Simulation summary

loss of one H atom from adsorbed Mo(OH)Cl$_{3}$ to the Mo(110) surface, leaving MoOCl$_{3}$* and H* by r²SCAN+rVV10//rev-vdW-DF2 (remark: the same calculation in rev-vdW-DF2 missed its lab check) => energy barrier for the surface reaction from the adsorbed initial state 0.90 eV
cyclo[C(CCH)CCHCHCHCH]* fragmentation to cyclo[C(C)CCHCHCHCH]* + CH* on the (10$\bar{1}$5) surface of ruthenium by r²SCAN+rVV10//rev-vdW-DF2 (remark: the same calculation in rev-vdW-DF2 missed its lab check) => energy barrier for the surface reaction from the adsorbed initial state 0.96 eV
loss of one I atom from adsorbed RhI$_{3}$ to the Rh(111) surface, leaving RhI$_{2}$* and I* by RPBE//rev-vdW-DF2 => energy barrier for the surface reaction from the adsorbed initial state 0.19 eV, saddle-point energy with respect to the gaseous reactant -4.17 eV
CH$_{2}$CHCH* → CHCHCH* + H* on Al/Ni-terminated NiAl(110) by RPBE//rev-vdW-DF2 => energy barrier for the surface reaction from the adsorbed initial state 0.71 eV
elementary step Ir(C$_{2}$H$_{4}$)$_{2}$* → Ir(C$_{2}$H$_{4}$)* + C$_{2}$H$_{4}$* on Si-terminated IrSi(011) (b < a < c setting) by optB88-vdW//rev-vdW-DF2 (remark: the same calculation in rev-vdW-DF2 missed its lab check; only an estimate, as no saddle converged) => energy barrier for the surface reaction from the adsorbed initial state 1.11 eV
the reaction Rh(C2H5)F2* → Rh(C2H5)F* + F* on Al/Rh-terminated RhAl(110) by optB88-vdW//rev-vdW-DF2 (remark: the same calculation in rev-vdW-DF2 missed its lab check) => energy barrier for the surface reaction from the adsorbed initial state 0.41 eV
C6* chain scission to 2 CCC* on Ir(211), chain-C6: a chain of bare carbon atoms by RPBE//rev-vdW-DF2 (remark: a much lower path may exist) => energy barrier for the surface reaction from the adsorbed initial state 1.69 eV
loss of one H atom from adsorbed CH$_{3}$CH$_{2}$CH$_{2}$CH$_{2}$ to the surface, forming CH$_{3}$CH$_{2}$CH$_{2}$CH* and H*, on Si-terminated NbSi$_{2}$(10$\bar{1}$2) by RPBE//rev-vdW-DF2 (remark: the barrier may be too low, as DFT didn't follow the whole path) => energy barrier for the surface reaction from the adsorbed initial state 0.94 eV
CH$_{3}$N(CH$_{3}$)CHCH(CH$_{3}$)O* → CH$_{3}$CHCHN(CH$_{3}$)CH$_{3}$* + O* on Ni/Si-terminated NiSi(111) by rev-vdW-DF2 (remark: this method missed its lab check) => energy barrier for the surface reaction from the adsorbed initial state 1.00 eV
reaction Cu(dmap)2* → Cu(CH3N(CH3)CH2CH(CH2)O)(dmap)* + H* on Al-terminated θ-CuAl2(001) precovered with 5.5 CH3 per nm², 1.83 nm² cell, dmap: 1-dimethylamino-2-propoxide by r²SCAN+rVV10//rev-vdW-DF2 (remark: the same calculation in rev-vdW-DF2 missed its lab check on clean surfaces' barriers; the surface itself rearranges; the layer rearranges into a higher form than its reference, and a lower one may exist) => energy barrier for the surface reaction from the adsorbed initial state 1.68 eV, saddle-point energy with respect to the gaseous reactant -2.12 eV
decomposition of adsorbed CH$_{3}$C(O)$_{2}$CHC(CH$_{3}$)O to adsorbed CH$_{3}$C(CH)O and adsorbed CH$_{3}$C(O)O on the Ni(111) surface by rev-vdW-DF2 (remark: this method missed its lab check) => energy barrier for the surface reaction from the adsorbed initial state 0.24 eV
loss of one O atom from adsorbed CC(O)O to the Cu(111) surface, leaving CCO* and O* by rev-vdW-DF2 (remark: this method missed its lab check) => energy barrier for the surface reaction from the adsorbed initial state 0.33 eV
splitting of chemisorbed SiHI$_{2}$ into adsorbed SiHI and an iodine adatom on Si-terminated MoSi$_{2}$(112) with the tetragonal structure by RPBE//rev-vdW-DF2 => energy barrier for the surface reaction from the adsorbed initial state 0.17 eV
SiICH3(a) → SiCH3(a) + I(a) on the Si-terminated (110) face of Mo3Si by RPBE//rev-vdW-DF2 => energy barrier for the surface reaction from the adsorbed initial state 0.08 eV
the reaction SiI3* → SiI2* + I* on Si/Ti-terminated C54-TiSi2(131) (axes a < b < c) by r²SCAN+rVV10//rev-vdW-DF2 (remark: the same calculation in rev-vdW-DF2 missed its lab check; the path may rise further; the barrier may be far too high, as the path may not begin at the reactant's lowest pose; only an estimate, as no saddle converged; further bonds break past the saddle) => energy barrier for the surface reaction from the adsorbed initial state 0.40 eV
dissociation of Ti(cyclo[CCHCHCHCHCH])(C$_{6}$H$_{6}$)* into Ti(C$_{6}$H$_{6}$)* and cyclo[CCHCHCHCHCH]* on N/Ti-terminated TiN(100) by optB88-vdW//rev-vdW-DF2 (remark: the same calculation in rev-vdW-DF2 missed its lab check) => energy barrier for the surface reaction from the adsorbed initial state 1.31 eV